{"formula": "Cl at the Σ3 (112)[1-10] symmetric tilt grain boundary (coherent twin) in bcc W", "case": "1.36 solute atoms per nm²", "xc": "PBEsol", "remark": "the same calculation in r2SCAN missed its lab check", "lowest segregation energy E_seg,min with respect to the most stable solute site in bulk W (negative if bound) [eV]": -0.70}